Computed values

Task: estimate the r²SCAN result for orthorhombic Zr3SiC (space group Cmcm, orthorhombic).
Answer: density 6.04 g/cm³, energy relative to competing phases 28 meV atom⁻¹, E_coh per atom 6.75 eV atom⁻¹ and DOS at EF 0.52 per eV per atom

Q: What does r²SCAN give for Y4TeSe3 (space group P63/mmc)?
A: The density is 5.93 g/cm³, the energy relative to competing phases is 6 meV atom⁻¹, the E_coh per atom is 5.20 eV atom⁻¹ and the DOS at EF is 0.38 per eV per atom.

Q: What does r²SCAN give for triclinic Cu16Ga15WSe24S8 (space group P1, triclinic)?
A: The density is 5.43 g/cm³, the energy relative to competing phases is 52 meV atom⁻¹ and the E_coh per atom is 3.64 eV atom⁻¹.

Q: What does r²SCAN give for Y4Sn2C (space group I4/mmm)?
A: The density is 5.49 g/cm³, the energy relative to competing phases is -14 meV atom⁻¹, the E_coh per atom is 5.21 eV atom⁻¹ and the DOS at EF is 0.06 per eV per atom.

Task: estimate the r2SCAN+rVV10 result for monoclinic La2MgTiO6 (space group P21/c, monoclinic).
Answer: density 6.12 g/cm³, energy relative to competing phases -50 meV atom⁻¹ and E_coh per atom 6.86 eV atom⁻¹

Task: estimate the r²SCAN result for triclinic Pt18Sn12Sb24Cl (space group P1, triclinic) (without spin polarization).
Answer: density 10.07 g/cm³, E_coh per atom 4.18 eV atom⁻¹ and DOS at EF 0.264 per eV per atom

Task: estimate the r²SCAN result for hexagonal Ta4GaC3 (space group P63/mmc, hexagonal).
Answer: density 13.58 g/cm³, energy relative to competing phases -8 meV atom⁻¹, E_coh per atom 7.85 eV atom⁻¹ and DOS at EF 0.30 per eV per atom

Task: estimate the r2SCAN+rVV10 result for MgZn4S5 (space group P3m1).
Answer: density 3.71 g/cm³, energy relative to competing phases 23 meV atom⁻¹ and E_coh per atom 3.48 eV atom⁻¹